Pt-on-Pt(111) thermal ALD, MeCpPtMe3 pulse then N2H4 pulse, doses: 10 Pa for 2 s then 100 Pa for 10 s, with 5 s purges
functional: a mean-field microkinetic model on rev-vdW-DF2 (worse than guessing on published processes)
remark: this model missed its lab check; the model has no sink for the precursor's carbon, so any that stays limits growth; rests on which adsorbates are assumed to crowd each other; the precursor may go on decomposing, so the real window may end far lower; the film may be impure
lower limit of the ALD temperature window (scanned from 50 to 400 °C): 400 °C

MoSi2 growth on Si-terminated h-MoSi2(10-11) by thermal ALD with sequential MoBr4 and Si2H6 pulses, doses: 10 Pa for 2 s then 100 Pa for 10 s, with 5 s purges
functional: a mean-field microkinetic model on rev-vdW-DF2 (worse than guessing on published processes)
remark: this model missed its lab check; growth from the precursor alone may be false; some by-products' volatility is assumed; saturation is unsure, as dense layers rebuild the surface; the precursor may go on decomposing, so the real window may end far lower; the film may be impure; a dose's limit may be the assumed depth at some temperatures
lower limit of the ALD temperature window (scanned from 50 to 400 °C): 200 °C
upper edge of the ALD window within the scanned range of 50 to 400 °C: 400 °C

thermal atomic layer deposition of iridium on Ir(211) from alternating pulses of Ir(hfac)(CO)2 and O3, doses: 10 Pa for 2 s then 100 Pa for 10 s, with 5 s purges, hfac: hexafluoroacetylacetonate
functional: a mean-field microkinetic model on rev-vdW-DF2 (worse than guessing on published processes)
remark: this model missed its lab check; every site acts as a step edge in the model; the precursor already loosens a ligand as it lands; the model has no sink for the precursor's carbon, so any that stays limits growth; crowding rests on a rough rule; saturation is unsure, as dense layers rebuild the surface; the precursor may go on decomposing, so the real window may end far lower; the film may be impure; near this end, the outcome rests on a by-product's vapour pressure, which is very unsure
lower limit of the ALD temperature window (scanned from 50 to 400 °C): 350 °C

Ni growth on Ni(111) by thermal ALD, half-cycle A: Ni(CO)4, half-cycle B: O2, doses: 10 Pa for 2 s then 100 Pa for 10 s, with 5 s purges
functional: a mean-field microkinetic model on r²SCAN+rVV10//rev-vdW-DF2 (worse than guessing on published processes)
remark: this model missed its lab check; the growth of metal is probably false, as such processes give oxides; the model has no sink for the precursor's carbon, so any that stays limits growth; saturation is unsure, as dense layers rebuild the surface
lower limit of the ALD temperature window (scanned from 50 to 400 °C): 100 °C